## Zr₃B₄ in #71
r2SCAN results
ε_2^inter(3 eV): 15
ε_2^inter(5 eV): 9.3

## AlCuCoNb in #216
r2SCAN results
ε_2^inter(3 eV): 17
ε_2^inter(5 eV): 9.9